Simulation summary

CaMg14CoO16 (#123) was studied in r²SCAN+U, where its average phonon frequency of the Ca atoms equals 327 1/cm, its average phonon frequency of the Mg atoms equals 336 1/cm, its average phonon frequency of the Co atoms equals 221 1/cm and its average phonon frequency of the O atoms equals 433 1/cm.

Within r2SCAN, Bi3Ru3O11 (Pn-3) is found to have a ΔEf of -1.24 eV atom⁻¹.

Within r2SCAN, BeGeN2 (#33) (600 K) is found to have a lattice contribution to the thermal conductivity parallel to a of 24 W/(m·K), a lattice thermal conductivity κl in the b direction of 25 W/(m·K) and a κL,c of 24 W/(m·K).

Within HSE06 + SOC, electron transport in Al(IO3)3 (#173) is found to have a highest power factor normalised by the relaxation time at 300 K of 3.7 ×10¹⁰ W/(m K² s), a highest power factor normalised by the relaxation time at 600 K of 7.5 ×10¹⁰ W/(m K² s) and a highest power factor normalised by the relaxation time at 900 K of 9.4 ×10¹⁰ W/(m K² s).